Task: estimate the r²SCAN+rVV10 result for cubic LuMg(110) on orthorhombic Sr3GeO(100).
Answer: shortest distance across 2.85 Å and interface dipole 1.82 eV